First-principles data

formula, symmetry, case, theory, remark, result, experiment
ordered BaIn0.25Ga0.75Bi, P3m1, -, DFT-PBEsol, -, ΔHf -0.63 eV atom⁻¹, -
HfCoAs, Pnma, "(100) surface, 9.6 Å film", DFT-r2SCAN, -, D(E) averaged from about 0.2 eV below to about 0.2 eV above EF 0.606 states/eV per atom, -
lead metastannate, C2/m, "(100)-oriented surface, film thickness 18.8 Å", DFT (LDA), -, ionisation energy 6.72 eV, -
NiSiP2, P-4m2, "neutral Si vacancy (VSi), 32-atom supercell, elemental reference states", DFT-PBEsol, -, formation energy 2.74 eV, -
W3TaS3Se5, P1, "Re at the W position (ReW) (next to 1 S and 5 Se), sublattice concentration 1/6", HSE06+D3(BJ), -, D(E) averaged from about 0.4 eV below to about 0.4 eV above EF 0.207 states/eV per atom, -
Hg3STe2, Cmc2_1, "(010)-oriented surface, film thickness 11.5 Å", HISS, -, calculated E_gap 1.37 eV, -
Zr5Al3, I4/mcm, "(101) surface, 7.2 Å film", DFT-r2SCAN, -, vacuum work function 3.76 eV, "Zr5Al3 (phase not stated): work function = 3 eV (1550 K, approximate)"
A15 Mo3Ge, Pm-3n, "Fe at the Ge position (FeGe), sublattice concentration 1/8", DFT-r2SCAN, doubtful, M_tot per cell 3.338 μ_B, -
Hf5TiPdSb, Pmm2, -, DFT-PBEsol, -, "D(E) averaged from about 0.4 eV below to about 0.4 eV above EF 0.969 states/eV per atom; shear modulus (VRH average) 57.85 GPa; Young's modulus (Voigt–Reuss–Hill average) 150.9 GPa; maximum zone-centre phonon frequency ω_max of the modelled cell 281.0 1/cm; energy of mixing ΔE_mix (reference states: Ti6PdSb and Hf6PdSb, both in space group Pm-3) 13.70 meV per atom; polycrystalline Poisson's ratio ν (Hill average) 0.304", -
Pt3Zr5, P6_3/mcm, "Mo at the Zr position (MoZr) (8-fold site), sublattice concentration 1/20", DFT-r2SCAN, -, substitutional energy 0.41 eV, -
Ta2Zn3O8, C2/c, "Br at the O position (BrO) (site 3 of 4), sublattice concentration 1/16", DFT-PBEsol, -, substitutional energy 4.70 eV, -
Rh3V, Pm-3m, "(311)-oriented surface, film thickness 6.8 Å", r²SCAN+D3(BJ), -, vacuum work function 4.46 eV, -
TaTi2, -, "(10-11)-oriented film, thickness: approx. 9 Å", SOGGA, -, vacuum work function 4.52 eV, -
SnZr4C2Sb, P-6m2, "(11-20)-oriented surface, film thickness 6.7 Å", DFT-PBEsol, -, calculated E_gap 0.00 eV, -
Pt4SnS10, C2/m, "neutral S vacancy (VS) (site 1 of 5), 30-atom supercell, elemental reference states", HSE06+D3(BJ), doubtful: it includes the strain energy of another functional's geometry, formation energy 2.68 eV, -
ordered In0.5Ga0.5S0.375Se0.625, P3m1, "neutral Ga vacancy (VGa) (next to 1 In and 3 S), 48-atom supercell, elemental reference states", rVV10, -, formation energy 2.22 eV, -